Calculated properties

Q: What does r2SCAN+rVV10 give for Zn$_2$GeS$_4$ (I-4, #82)?
A: The calculated least direct gap is 2.43 eV.

Q: What does HSE give for KRhS$_2$ (R-3m, #166)?
A: The calculated least direct gap is 2.43 eV.

Q: What does HSE give for K$_2$SrBr$_3$Cl (Pmc2$_1$, #26)?
A: The calculated least direct gap is 5.53 eV.

Q: What does HSE give for GaSbO4 (I41md)?
A: The calculated least direct gap is 2.84 eV.

Q: What does r²SCAN give for HfNF (Pbcm, #57)?
A: The calculated least direct gap is 2.78 eV.

Q: What does HSE06+D3 give for ordered CuAlSe$_{0.5}$S$_{1.5}$ (Pm, #6)?
A: The calculated least direct gap is 2.51 eV, the density is 3.96 g/cm³ and the energy above competing phases is 24 meV/atom.

Task: estimate the HSE result for Re$_6$Te$_3$Se$_8$ (P1, #1).
Answer: calculated least direct gap 0.87 eV

Task: estimate the HSE06+D3 result for CuI (P-3m1).
Answer: calculated least direct gap 2.96 eV, density 6.25 g/cm³ and energy above competing phases 7 meV/atom
When CuI (F-43m) is measured, the band gap is 3.0 eV. When CuI (marshite, F-43m) is measured, the density is 5.67 g/cm³.